First-principles data

HSE predicts that Ag_Cd (next to 1 S and 3 Te) in Cd₃STe₂ [P3m1, trigonal] (8.33% Ag) has a calculated energy of the lowest unoccupied state relative to the highest occupied state of 0.000 eV. vdW-DF2 predicts that B₄PAsSb₂ [R3m, rhombohedral] (remark: doubtful: it includes the strain energy of another functional's geometry) has a heat of formation of 0.30 eV/atom. GGA-PBEsol predicts that the K₂Na₂ThO₄ (001) surface [C2/m, monoclinic] (7.1 Å film) has an EA of 1.03 eV. GGA-PBEsol predicts that CaAu₅GaGe [Imm2, orthorhombic] has a DOS near E_F (about ±0.4 eV) of 0.358 states/eV per atom and a highest Gamma-point phonon wavenumber of the calculated cell of 230.8 cm-1. r2SCAN+SOC gives the BaCuBiSe₃ (010) surface [P2₁/m, monoclinic] (4.2 Å film) a VBM depth below vacuum of 4.43 eV. r²SCAN predicts that the Ti₆Al₂O (0001) surface [P-3m1, trigonal] (4.6 Å film) has a mean NN distance of 2.227 Å, a film thickness (nucleus to nucleus) of 2.380 Å and a shortest interatomic contact of 2.050 Å. HSE gives a (311) slab of Pd₂Si (palladium silicide) [Fm-3m, cubic] (11.9 Å film) a DOS near E_F (about ±0.2 eV) of 0.250 states/eV per atom. r²SCAN gives the Nb₄N₅ (110) surface [I4/m, tetragonal] (14.5 Å film) a surface energy per unit area of 2.33 J/m^2. DFT-LDA gives Ge_C in BeCN₂ [I-4m2, tetragonal] (1 in 9) (remark: doubtful: it includes the strain energy of another functional's geometry) an energy of substitution of 3.97 eV. r2SCAN+SOC gives S_C in Hf₄TiC₂N₃ [Immm, orthorhombic] (1 in 6) (remark: doubtful: it includes the strain energy of another functional's geometry) an energy of substitution of 1.02 eV. r²SCAN predicts that Ta_Ti in β-Ti₃Au (1 in 24) has a DOS near E_F (about ±0.4 eV) of 0.949 states/eV per atom. r²SCAN predicts that the Ti₂TaBi (110) surface [P4/mmm, tetragonal] (4.9 Å film) has a surface energy per unit area of 1.31 J/m^2. r²SCAN gives the (11-20) surface of KBS2 [R-3c] (7.8 Å film) an EA of 1.31 eV. HSE predicts that the CoAuSn₄ (101) surface [P4/mmm, tetragonal] (11.1 Å film) has a DOS near E_F (about ±0.2 eV) of 0.339 states/eV per atom. r²SCAN predicts that the ordered Cd₀.₅Hg₀.₅S (100) surface [Pna2₁, orthorhombic] (10.8 Å film) has a calculated E_gap of 1.30 eV. r²SCAN gives Al_Ti in α-TiAu (1 in 16) a lattice constant a of 3.320 Å, a c lattice constant of 6.093 Å, a mean distance between the dopant and its 14 nearest neighbours of 2.973 Å and a ΔV_atom/V_atom of -0.260 %.